Computed values

[PET-MAD-S 1.6+D3(BJ) (machine-learned potential)] AtIBr2 (Cmc2_1, No. 36) (remark: doubtful: it relaxed to a cell whose proportions differ from the given one's by over 8%): lowest Γ-point phonon frequency excluding acoustic modes (imaginary reported as negative) = 10.77 cm⁻¹
[EAM (force field)] CoPdTi2 (Pm, No. 6) (remark: doubtful: it relaxed to a cell whose proportions differ from the given one's by over 8%): lowest Γ-point phonon frequency excluding acoustic modes (imaginary reported as negative) = 90.14 cm⁻¹